DFT results

Compound  Symmetry  Method  Spin polarization of the current (negative for minority spin) [%]  Minimum directional plasma frequency [eV]  ħω_p (largest principal component) [eV]  ρλ product [10⁻¹⁶ Ω m²]  Resistivity–mean free path product along the most favorable axis [10⁻¹⁶ Ω m²]  Resistivity times electron mean free path along the axis where the product is largest [10⁻¹⁶ Ω m²]
Ba4AlSi3 (barium aluminum silicide)  Pmc2_1, no. 26  r2SCAN meta-GGA  -6  0.96  1.56  72.0  56.0  150.1